Computed values

## Ag2Al2SeS3 in C2, S-on-Al antisite (SAl)
r²SCAN with HSE06 band edges results
zero phonon line (electron capture at charge 0): 1.66 eV
relaxation energy (electron capture at charge 0): 0.53 eV
mean phonon energy (electron capture at charge 0): 25 meV
classical barrier to nonradiative capture (electron capture at charge 0): 0.60 eV
emission peak if radiative (electron capture at charge 0): 1.13 eV
emission width at 300 K (electron capture at charge 0): 0.40 eV

## Rb2CuTaSe4 in Fddd, native Se interstitial (Se_{i})
r²SCAN+rVV10 with HSE06 band edges results
zero phonon line (hole capture at charge -1): 2.33 eV
relaxation energy (hole capture at charge -1): 0.82 eV
mean phonon energy (hole capture at charge -1): 20 meV
lower bound on the Huang Rhys factor (hole capture at charge -1): 42.0
classical barrier to nonradiative capture (hole capture at charge -1): 0.69 eV
emission peak if radiative (hole capture at charge -1): 1.51 eV

## tetradymite-type Bi2Te2Se, native Se interstitial (Se_{i})
r²SCAN+rVV10 with HSE06 band edges results
remark: further charges may be stable
zero phonon line (electron capture at charge +2): 0.49 eV
relaxation energy (electron capture at charge +2): 0.50 eV

## RbKS in Pnma, K vacancy
r²SCAN+rVV10 with HSE06 band edges results
remark: further charges may be stable
zero phonon line (electron capture at charge 0): 2.45 eV
relaxation energy (electron capture at charge 0): 0.54 eV
mean phonon energy (electron capture at charge 0): 18 meV
lower bound on the Huang Rhys factor (electron capture at charge 0): 31.0
classical barrier to nonradiative capture (electron capture at charge 0): 1.67 eV
emission peak if radiative (electron capture at charge 0): 1.91 eV

## burpalite (Na2CaZrSi2O7F2), Na vacancy (VNa), Wyckoff 4e, x = 0.11, y = 0.07, z = 0.12
r²SCAN with HSE06 band edges results
remark: further charges may be stable
zero phonon line (electron capture at charge 0): 4.72 eV
relaxation energy (electron capture at charge 0): 1.51 eV
mean phonon energy (electron capture at charge 0): 79 meV
lower bound on the Huang Rhys factor (electron capture at charge 0): 19.2
classical barrier to nonradiative capture (electron capture at charge 0): 1.71 eV
emission peak if radiative (electron capture at charge 0): 3.21 eV

## γ-Ca2SiO4 in Pnma, Li on Ca's site, site 4a at 0 0 0
HSE06 results
remark: further charges may be stable
zero phonon line (electron capture at charge 0): 5.02 eV
relaxation energy (electron capture at charge 0): 1.40 eV
mean phonon energy (electron capture at charge 0): 70 meV
lower bound on the Huang Rhys factor (electron capture at charge 0): 19.9
classical barrier to nonradiative capture (electron capture at charge 0): 2.35 eV
emission peak if radiative (electron capture at charge 0): 3.62 eV

## MgZnSe2 in Pmc2_1, Zn vacancy (VZn)
r²SCAN+rVV10 with HSE06 band edges results
zero phonon line (electron capture at charge -1): 1.42 eV
relaxation energy (electron capture at charge -1): 0.42 eV
mean phonon energy (electron capture at charge -1): 28 meV
lower bound on the Huang Rhys factor (electron capture at charge -1): 14.7
classical barrier to nonradiative capture (electron capture at charge -1): 0.61 eV
emission peak if radiative (electron capture at charge -1): 1.01 eV

## GeAsSe in C2/m, I atom occupying a Se lattice site (ISe)
r²SCAN+rVV10 with HSE06 band edges results
remark: further charges may be stable
zero phonon line (hole capture at charge 0): 0.68 eV
relaxation energy (hole capture at charge 0): 0.15 eV
mean phonon energy (hole capture at charge 0): 21 meV
lower bound on the Huang Rhys factor (hole capture at charge 0): 6.9
classical barrier to nonradiative capture (hole capture at charge 0): 0.47 eV
emission peak if radiative (hole capture at charge 0): 0.53 eV